V3PdCu3In in P4mm by PET-MAD-S 1.6 (machine-learned potential) => elastic stiffness constant C44 83.57 GPa